Calculated properties

crystal, symmetry, case, method, remark, result
rock-salt LiH(100) covered by hexagonal WC(10-10), -, -, r2SCAN+rVV10 with HSE06 band edges, this method failed a lab check: a barrier's change between two metals on one substrate, Ec − EF at the interface 3.54 eV; EF − Ev at the interface 0.420 eV
film of rhombohedral PdCoO2(01-12) on cubic BAs(110), -, -, r2SCAN+rVV10, this method failed a lab check: work of separation, interfacial work of separation 1.49 J m-2
P42/mnm MgF2(100) on Pnma GaO2H(100), -, -, r2SCAN+rVV10 with HSE06 band edges, -, band offset VBM(MgF2) − VBM(GaO2H) -2.48 eV; band offset CBM(MgF2) − CBM(GaO2H) 1.63 eV
monoclinic HgGe2O5, C2/c, -, DFT (r2SCAN), -, ΔHf -1.43 eV per atom
vertical GaS/SbI3 heterostructure of monolayers, -, -, r2SCAN+rVV10 with HSE06 band edges, this method failed a lab check: barrier for holes, band offset VBM(SbI3) − VBM(GaS) 0.371 eV
film of cubic BaO(100) on PbFCl-type LaSF(001), -, -, r2SCAN+rVV10 with HSE06 band edges, -, band offset VBM(BaO) − VBM(LaSF) 1.50 eV; band offset CBM(BaO) − CBM(LaSF) 2.38 eV
"P42/mnm MgF2(100) on Pm-3m TlCl(110), fit 2", -, -, r2SCAN+rVV10, -, interfacial work of separation 0.343 J m-2; shortest distance across the interface 2.59 Å; potential step due to the interface dipole 1.02 eV
film of fluorite CaF2(111) on hexagonal Si3N4(0001), -, -, r2SCAN+rVV10, -, interfacial work of separation 1.92 J m-2; shortest distance across the interface 1.70 Å; potential step due to the interface dipole -2.15 eV
film of cubic BaF2(110) on monoclinic As2Se3(010), -, -, r2SCAN+rVV10 with HSE06 band edges, -, band offset VBM(BaF2) − VBM(As2Se3) -3.23 eV; band offset CBM(BaF2) − CBM(As2Se3) 3.64 eV
(210) orthorhombic Ti3P surface, Pnma, -, DFT (PBEsol), -, surface formation energy 2.48 J m-2
Fm-3m Cu(100) on Pbcn Mo2C(111), -, -, r2SCAN+rVV10, -, interfacial work of separation 3.66 J m-2; shortest distance across the interface 2.06 Å; CPD 0.529 eV
film of hexagonal V2AlC(0001) on TiO2(101) [I41/amd], -, -, r2SCAN+rVV10, -, shortest distance across the interface 1.84 Å; potential step due to the interface dipole -0.209 eV
tetragonal Cd28O5S23, P-4m2, -, r2SCAN+rVV10, -, modulus of rigidity (G) 16 GPa; Young's modulus 45 GPa
hexagonal NdMg3Pt2, P6/mmm, "partner: Mg(0001), face: (0 0 1)", r2SCAN+rVV10, -, adhesion energy per unit area on Mg(0001) calculated with r2SCAN+rVV10 2.30 J m-2
P4/nmm HfSiS(001) on Fm-3m LiCl(100), -, -, r2SCAN+rVV10 with HSE06 band edges, this method failed a lab check: a barrier's change between two metals on one substrate, Ec − EF at the interface 4.11 eV; EF − Ev at the interface 3.78 eV
Pa-3 PdAs2(110) on Fd-3m La2Hf2O7(110), -, -, r2SCAN+rVV10 with HSE06 band edges, this method failed a lab check: a barrier's change between two metals on one substrate, Ec − EF at the interface 2.81 eV; EF − Ev at the interface 3.10 eV